ωB97M-V/C-PCM//B3LYP-D4 gives H3O⁺-assisted hydrolysis of Cd(OH)(H2O)2–TeH (a cluster mimicking CdTe) at the Cd–Te bond in water (reactants plus 3 explicit H2O, etchant conc. 1 M, hydrolysis route) (remark: this method missed its lab check; a structure keeps a stray imaginary mode; includes the metal's uptake of water; the metal may hold too few waters) a relative Gibbs energy of the pre-reactive complex (25 °C, separated reactants as zero) of -53.9 kJ/mol, an activation free energy with respect to the isolated reactants at 25 °C (Cd–O formation with Cd–Te scission) of -11.6 kJ/mol and a ΔG of the product complex vs. separated reactants (25 °C) of -19.5 kJ/mol. PBE0-D3(BJ)/SMD//B3LYP-D4 predicts that the aqueous InCl2(H2O)-OIn(OH)2(H2O) + F⁻ reaction (In–O cleavage, In2O3 cluster model) (extra explicit waters: 3, etchant: 1 M, path: new group binds to the metal first) (remark: this method missed its lab check; includes the metal's uptake of water; the metal may hold too few waters; forms with a further bridge, which can be much lower, were left out) has a relative Gibbs energy of the pre-reactive complex (25 °C, separated reactants as zero) of -30.5 kJ/mol, a Gibbs energy of activation Δ‡G for TS1 measured from the isolated reactants (formation of the In-F bond, 25 °C) of -0.1 kJ/mol, a relative Gibbs energy ΔG of the intermediate (bond uncleaved, incoming non-water group bound to the metal, 25 °C, separated reactants as zero) of -37.9 kJ/mol, a free energy of the second transition state (In–O bond breaking) relative to the isolated reactants at 25 °C of -1.0 kJ/mol and a ΔG of the product complex vs. separated reactants (25 °C) of -8.4 kJ/mol. r2SCAN-D4/SMD//B3LYP-D4 predicts that In-N bond breaking by HF(aq) plus H3O⁺(aq) in InN modeled as an In(OH)F(H2O)-NHIn(OH)2(H2O) cluster (extra explicit H2O: 3, etchant: 1 mol/L, preassociated, pathway: metal binds incoming ligand first) (remark: this method missed its lab check; includes the metal's uptake of water; the metal may hold too few waters; forms with a further bridge, which can be much lower, were left out) has a relative Gibbs energy of the pre-reactive complex (25 °C, separated reactants as zero) of -119.9 kJ/mol, a Gibbs energy of the second transition state relative to the separated reactants (In-O forms, In-N breaks and H transfer, 25 °C) of -57.6 kJ/mol and a ΔG of the product complex vs. separated reactants (25 °C) of -159.9 kJ/mol. ωB97M-V/SMD//B3LYP-D4 predicts that the Si(NH2)2F-N(SiH3)2 + N(CH3)4⁺/OH⁻ reaction in water (Si–N cleavage, silicon nitride cluster model) (with 3 extra water molecules treated explicitly, 1 mol L⁻¹ preassembled etchant, via an associative pathway) (remark: this method missed its lab check) has a relative Gibbs energy of the pre-reactive complex (25 °C, separated reactants as zero) of 31.8 kJ/mol, a Gibbs free energy difference ΔG at 25 °C of transition state 1 (Si-O formation accompanied by H transfer) with respect to the sum of the isolated reactants of 41.0 kJ/mol, a ΔG(separated reactants → intermediate adduct) at 25 °C of -15.0 kJ/mol, a ΔG‡ of the second TS (Si–N scission with H transfer, 25 °C) measured from the separated reactants of 39.1 kJ/mol and a ΔG of the product complex vs. separated reactants (25 °C) of -32.8 kJ/mol. PBE0-D3(BJ)/SMD//B3LYP-D4 gives the aqueous cleavage of the Ga-N bond of GaF2(H2O)-NHGa(OH)2(H2O) (a cluster model of GaN) by HF2⁻ (3 further explicit waters, etchant at 1 mol/L, a path on which the metal first binds the new group) (remark: this method missed its lab check; includes the metal's uptake of water; the metal may hold too few waters; forms with a further bridge, which can be much lower, were left out) a relative Gibbs energy of the pre-reactive complex (25 °C, separated reactants as zero) of -14.2 kJ/mol, a Gibbs energy of activation Δ‡G for TS1 measured from the isolated reactants (formation of the Ga-F bond, 25 °C) of 14.4 kJ/mol, a G(first intermediate) − G(separated reactants) at 25 °C (intermediate with the bond intact and a new non-water group on the metal) of -5.6 kJ/mol, a relative free energy of TS2 at 25 °C (Ga-F bond formation, separated reactants taken as zero) of 4.0 kJ/mol, a relative Gibbs energy ΔG of INT2 (bond uncleaved, incoming non-water group bound to the metal, 25 °C, separated reactants as zero) of -33.7 kJ/mol and a ΔG of the product complex vs. separated reactants (25 °C) of -27.8 kJ/mol. ωB97M-V/C-PCM//B3LYP-D4 gives the aqueous oxidation of the Si-C bond in SiF3-CH2SiH3, a cluster model of SiC or SiCO, by H2O2 with F⁻ (stepwise oxidation by 1 molar preassociated etchant with 3 added explicit waters) (remark: this method missed its lab check) a relative Gibbs energy of the pre-reactive complex (25 °C, separated reactants as zero) of 30.0 kJ/mol, a G_rel of the 1st intermediate (adduct, T = 25 °C, referenced to separated reactants) of -19.6 kJ/mol, a Gibbs free energy change from the separated reactants to the second intermediate, an adduct, at 25 °C of 52.3 kJ/mol and a ΔG of the product complex vs. separated reactants (25 °C) of -328.5 kJ/mol. PBE0-D3(BJ)/SMD//B3LYP-D4 gives the Zr-O bond cleavage of cluster Zr(OH)3-OZr(OH)3 (modelling ZrO2) by aqueous oxalic acid (extra explicit waters: 3, etchant: 1 M, path: new group binds to the metal first) (remark: this method missed its lab check; includes the metal's uptake of water; the metal may hold too few waters; forms with a further bridge, which can be much lower, were left out) a relative Gibbs energy of the pre-reactive complex (25 °C, separated reactants as zero) of -72.6 kJ/mol, a G(first intermediate) − G(separated reactants) at 25 °C (intermediate with the bond intact and a new non-water group on the metal) of -97.9 kJ/mol, a relative free energy of TS2 at 25 °C (Zr-O bond formation, separated reactants taken as zero) of -88.3 kJ/mol, a relative Gibbs energy ΔG of INT2 (bond uncleaved, incoming non-water group bound to the metal, 25 °C, separated reactants as zero) of -130.6 kJ/mol, a ΔG(separated reactants → Zr-O cleavage TS3) at 25 °C of -86.6 kJ/mol and a ΔG of the product complex vs. separated reactants (25 °C) of -123.7 kJ/mol. r2SCAN-D4/SMD//B3LYP-D4 gives the aqueous cleavage of the Si-N bond of SiF3-NHSiH3 (a cluster model of silicon nitride) by water (1 further explicit water, in pure water, associative path) (remark: this method missed its lab check) a relative Gibbs energy of the pre-reactive complex (25 °C, separated reactants as zero) of 14.3 kJ/mol, a Gibbs energy of activation Δ‡G for TS1 measured from the isolated reactants (formation of the Si-O bond, 25 °C) of 18.3 kJ/mol, a G_rel of the 1st intermediate (adduct, T = 25 °C, referenced to separated reactants) of 8.0 kJ/mol, a free energy of the second transition state (2 hydrogen transfers) with respect to the isolated reactants at 25 °C of 47.9 kJ/mol, a Gibbs free energy change from the separated reactants to the second intermediate, an adduct, at 25 °C of -24.4 kJ/mol and a ΔG of the product complex vs. separated reactants (25 °C) of -49.2 kJ/mol. PBE0-D3(BJ)/SMD//B3LYP-D4 gives the aqueous-phase reaction of NH2O⁻ with GeH(GeH3)(OH)-GeH3 (Ge cluster model) that breaks the Ge-Ge bond (1 M etchant, 3 more waters treated explicitly, associative channel) (remark: this method missed its lab check) a relative Gibbs energy of the pre-reactive complex (25 °C, separated reactants as zero) of 1.0 kJ/mol, a G_rel of the 1st intermediate (adduct, T = 25 °C, referenced to separated reactants) of 13.0 kJ/mol, a free energy of intermediate 2, with the bond cleaved and a new group on the centre, relative to the isolated reactants at 25 °C of 54.2 kJ/mol, a ΔG(separated reactants → H-transfer TS3) at 25 °C of 73.5 kJ/mol and a ΔG of the product complex vs. separated reactants (25 °C) of 21.6 kJ/mol. r2SCAN-D4/SMD//B3LYP-D4 predicts that the breaking of the Si-Ge bond in a cluster model of SiGe, Si(OH)F2-GeH3, on reaction with OH⁻ in the aqueous phase (1 M etchant, 3 more waters treated explicitly, associative channel) (remark: this method missed its lab check) has a relative Gibbs energy of the pre-reactive complex (25 °C, separated reactants as zero) of -35.9 kJ/mol, a first transition-state Gibbs energy referenced to infinitely separated reactants (silicon–oxygen bond formation and 2 hydrogen transfers, 25 °C) of 7.4 kJ/mol, a G_rel of the 1st intermediate (adduct, T = 25 °C, referenced to separated reactants) of -51.5 kJ/mol, a free energy of the second transition state (Si–Ge bond breaking) relative to the isolated reactants at 25 °C of -23.2 kJ/mol, a free energy of intermediate 2, with the bond cleaved and a new group on the centre, relative to the isolated reactants at 25 °C of -56.0 kJ/mol and a ΔG(separated reactants → H-transfer TS3) at 25 °C of -58.0 kJ/mol. ωB97M-V/SMD//B3LYP-D4 predicts that Ge-Si bond breaking by HF(aq) plus H3O⁺(aq) in SiGe modeled as a GeH(OH)2-SiH3 cluster (with 3 extra water molecules treated explicitly, 1 mol L⁻¹ preassembled etchant, via an associative pathway) (remark: this method missed its lab check) has a relative Gibbs energy of the pre-reactive complex (25 °C, separated reactants as zero) of 9.4 kJ/mol, a first transition-state Gibbs energy referenced to infinitely separated reactants (germanium–fluorine bond formation and 2 hydrogen transfers, 25 °C) of 29.8 kJ/mol, a ΔG(separated reactants → intermediate adduct) at 25 °C of -1.0 kJ/mol, a G(TS2) − ΣG(isolated reactants) for Ge–Si bond breaking with 4 H transfers at 25 °C of 175.1 kJ/mol and a ΔG of the product complex vs. separated reactants (25 °C) of -17.8 kJ/mol. ωB97M-V/C-PCM//B3LYP-D4 predicts that the aqueous cleavage of the Si-Si bond of SiF3-SiH2BH3⁻ (a cluster model of boron-doped silicon) by OH⁻ (3 further explicit waters, etchant at 1 mol/L, associative path) (remark: this method missed its lab check; continuum solvation is poor at so high a charge) has a relative Gibbs energy of the pre-reactive complex (25 °C, separated reactants as zero) of 42.1 kJ/mol, a ΔG(separated reactants → intermediate adduct) at 25 °C of -27.8 kJ/mol, a TS2 free energy referenced to the infinitely separated reactants (Si–Si bond rupture and H transfer, 25 °C) of 96.4 kJ/mol and a ΔG of the product complex vs. separated reactants (25 °C) of -155.7 kJ/mol. ωB97M-V/SMD//B3LYP-D4 predicts that the aqueous cleavage of the Si-O bond of Si(OSiH3)2(OH)-OH (a cluster model of SiO2) by water (helped by H3PO4) (3 further explicit waters, etchant at 1 mol/L, associative path) (remark: this method missed its lab check) has a relative Gibbs energy of the pre-reactive complex (25 °C, separated reactants as zero) of 11.1 kJ/mol, a Gibbs energy of activation Δ‡G for TS1 measured from the isolated reactants (formation of the Si-O bond, 25 °C) of 68.6 kJ/mol, a ΔG(separated reactants → intermediate adduct) at 25 °C of 67.2 kJ/mol, a G(TS2) − ΣG(isolated reactants) for Si–O bond breaking with 2 H transfers at 25 °C of 80.6 kJ/mol and a ΔG of the product complex vs. separated reactants (25 °C) of 26.9 kJ/mol. PBE0-D3(BJ)/SMD//B3LYP-D4 predicts that the neutral aqueous hydrolysis of Si(SiH3)3-H (a molecular model of silicon) at the Si–H bond (pure water, 2 explicit water molecules added, direct reaction, no adduct formed) (remark: this method missed its lab check) has a relative Gibbs energy of the pre-reactive complex (25 °C, separated reactants as zero) of 23.8 kJ/mol, a ΔG(separated reactants → TS) at 25 °C for Si–H rupture accompanied by Si–O formation and 3 H transfers of 142.4 kJ/mol and a ΔG of the product complex vs. separated reactants (25 °C) of -15.3 kJ/mol. DLPNO-CCSD(T)/CBS//B3LYP-D4 plus ωB97M-V/SMD solvation predicts that the aqueous oxidation of the Si-Si bond of SiF3-SiH2PH2 (a cluster model of phosphorus-doped silicon) by H2O2 (3 further explicit waters, etchant at 1 mol/L, multistep oxidation) (remark: this method missed its lab check) has a relative Gibbs energy of the pre-reactive complex (25 °C, separated reactants as zero) of 28.9 kJ/mol, a Gibbs energy of activation Δ‡G for TS1 measured from the isolated reactants (formation of the Si-O bond, 25 °C) of 46.2 kJ/mol, a G_rel of the 1st intermediate (adduct, T = 25 °C, referenced to separated reactants) of 44.0 kJ/mol, a Gibbs free energy change from the separated reactants to the second intermediate, an adduct, at 25 °C of 48.8 kJ/mol, a third-transition-state Gibbs energy measured from the separated reactants, for formation of the Si-O bond, breaking of the Si-Si and O-O bonds and transfer of H, 25 °C of 60.4 kJ/mol and a ΔG of the product complex vs. separated reactants (25 °C) of -516.6 kJ/mol. ωB97M-V/C-PCM//B3LYP-D4 predicts that water-induced Si–C bond rupture in a low-κ organosilicate modeled as a Si(OH)3-CH3 cluster in aqueous solution (dissociative (D) path, 6 added explicit waters, pure H2O) (remark: this method missed its lab check) has a relative Gibbs energy of the pre-reactive complex (25 °C, separated reactants as zero) of 6.8 kJ/mol, a Gibbs energy of the first transition state relative to the separated reactants (Si-C breaks and 3 H transfers, 25 °C) of 201.1 kJ/mol, a Gibbs energy of the reaction intermediate referenced to the infinitely separated reactants (after bond scission, with no group in its place, 25 °C) of 114.5 kJ/mol and a ΔG of the product complex vs. separated reactants (25 °C) of -80.6 kJ/mol. PBE0-D3(BJ)/SMD//B3LYP-D4 predicts that the aqueous cleavage of the Al-O bond of [AlF2(H2O)3-OH2]⁺ by water (extra explicit H2O: 3, medium: pure water, reaction: water exchange) (remark: this method missed its lab check) has a relative Gibbs energy of the pre-reactive complex (25 °C, separated reactants as zero) of -17.1 kJ/mol. PBE0-D3(BJ)/SMD//B3LYP-D4 predicts that the aqueous cleavage of the Si-H bond of SiH3-H by F⁻ with NH4⁺ (with 3 extra water molecules treated explicitly, 1 mol L⁻¹ preassembled etchant, via an associative pathway) (remark: this method missed its lab check) has a relative Gibbs energy of the pre-reactive complex (25 °C, separated reactants as zero) of 24.2 kJ/mol, a Gibbs energy of activation Δ‡G for TS1 measured from the isolated reactants (formation of the Si-F bond, 25 °C) of 61.9 kJ/mol, a ΔG(separated reactants → intermediate adduct) at 25 °C of 50.8 kJ/mol, a Gibbs free energy of TS2 (Si–H bond cleavage with H transfer) relative to the separated reactants at 25 °C of 80.8 kJ/mol and a ΔG of the product complex vs. separated reactants (25 °C) of -17.8 kJ/mol. ωB97M-V/C-PCM//B3LYP-D4 gives the aqueous oxidation of the Ge-Ge bond of GeH2(GeH3)-GeH3 (a cluster model of germanium) by H2O2 (4 further explicit waters, etchant at 1 mol/L, one-step oxidation) (remark: this method missed its lab check) a relative Gibbs energy of the pre-reactive complex (25 °C, separated reactants as zero) of 47.5 kJ/mol, a transition-state Gibbs free energy relative to separated reactants, formation of 2 Ge-O bonds with Ge-Ge and O-O cleavage at 25 °C of 168.3 kJ/mol and a ΔG of the product complex vs. separated reactants (25 °C) of -315.2 kJ/mol. ωB97M-V/C-PCM//B3LYP-D4 predicts that the wet-etch step in which HF in water breaks the Sc-N bond of the ScN cluster model Sc(OH)F(H2O)-NHSc(OH)2(H2O) (extra explicit waters: 3, etchant: 1 M, path: new group binds to the metal first) (remark: this method missed its lab check; includes the metal's uptake of water; the metal may hold too few waters; forms with a further bridge, which can be much lower, were left out) has a relative Gibbs energy of the pre-reactive complex (25 °C, separated reactants as zero) of -123.4 kJ/mol, a Gibbs energy of activation Δ‡G for TS1 measured from the isolated reactants (formation of the Sc-F bond, 25 °C) of -96.1 kJ/mol, a relative Gibbs energy ΔG of the intermediate (bond uncleaved, incoming non-water group bound to the metal, 25 °C, separated reactants as zero) of -148.3 kJ/mol, a ΔG‡ of the second TS (Sc–N scission with H transfer, 25 °C) measured from the separated reactants of -110.6 kJ/mol and a ΔG of the product complex vs. separated reactants (25 °C) of -221.7 kJ/mol. ωB97M-V/C-PCM//B3LYP-D4 predicts that the wet-etch step in which HCl in water breaks the Al-N bond of the AlN cluster model Al(OH)2(H2O)-NHAl(OH)2(H2O) (direct mechanism with no adduct intermediate, 3 additional explicit waters, preformed etchant complex at 1 mol/L) (remark: this method missed its lab check; includes the metal's uptake of water; the metal may hold too few waters; forms with a further bridge, which can be much lower, were left out) has a relative Gibbs energy of the pre-reactive complex (25 °C, separated reactants as zero) of -61.1 kJ/mol, an activation free energy with respect to the isolated reactants at 25 °C (Al–Cl formation with Al–N scission) of -6.6 kJ/mol and a ΔG of the product complex vs. separated reactants (25 °C) of -90.0 kJ/mol. ωB97M-V/SMD//B3LYP-D4 gives the aqueous cleavage of the Al-O bond of Al(OH)2(H2O)-OAl(OH)2(H2O) (a cluster model of Al2O3) by acetic acid (3 further explicit waters, etchant at 1 mol/L, a path on which the metal first binds the new group) (remark: this method missed its lab check; includes the metal's uptake of water; the metal may hold too few waters; forms with a further bridge, which can be much lower, were left out) a relative Gibbs energy of the pre-reactive complex (25 °C, separated reactants as zero) of -25.4 kJ/mol, a Gibbs energy of activation Δ‡G for TS1 measured from the isolated reactants (formation of the Al-O bond, 25 °C) of -6.2 kJ/mol, a relative Gibbs energy ΔG of the intermediate (bond uncleaved, incoming non-water group bound to the metal, 25 °C, separated reactants as zero) of -45.6 kJ/mol, a free energy of the second transition state (Al–O bond breaking) relative to the isolated reactants at 25 °C of 9.4 kJ/mol and a ΔG of the product complex vs. separated reactants (25 °C) of -26.4 kJ/mol. PBE0-D3(BJ)/SMD//B3LYP-D4 predicts that the Si–H bond of Si(GeH3)3–H, a SiGe cluster model, cleaved by OH⁻ with N(CH3)4⁺ in water (with 3 extra water molecules treated explicitly, 1 mol L⁻¹ preassembled etchant, via an associative pathway) (remark: this method missed its lab check) has a relative Gibbs energy of the pre-reactive complex (25 °C, separated reactants as zero) of 20.0 kJ/mol, a Gibbs energy of activation Δ‡G for TS1 measured from the isolated reactants (formation of the Si-O bond, 25 °C) of 50.0 kJ/mol, a ΔG(separated reactants → intermediate adduct) at 25 °C of 29.1 kJ/mol, a Gibbs free energy of TS2 (Si–H bond cleavage with H transfer) relative to the separated reactants at 25 °C of 76.9 kJ/mol and a ΔG of the product complex vs. separated reactants (25 °C) of -52.7 kJ/mol. DLPNO-CCSD(T)/CBS//B3LYP-D4 plus ωB97M-V/SMD solvation gives the aqueous cleavage of the B-O bond of B(OH)2-OSi(OH)3 (a cluster model of borosilicate glass) by HF (1 further explicit water, etchant at 1 mol/L, associative path) (remark: this method missed its lab check) a relative Gibbs energy of the pre-reactive complex (25 °C, separated reactants as zero) of 22.2 kJ/mol, a Gibbs free energy difference ΔG at 25 °C of transition state 1 (B-F formation accompanied by H transfer) with respect to the sum of the isolated reactants of 64.5 kJ/mol, a G_rel of the 1st intermediate (adduct, T = 25 °C, referenced to separated reactants) of 61.1 kJ/mol, a ΔG of TS2 vs. separated reactants (H transfer, 25 °C) of 75.0 kJ/mol, a Gibbs free energy change from the separated reactants to the second intermediate, an adduct, at 25 °C of 19.1 kJ/mol and a G(TS3, 2 H transfers) − ΣG(isolated reactants) at 25 °C of 59.8 kJ/mol.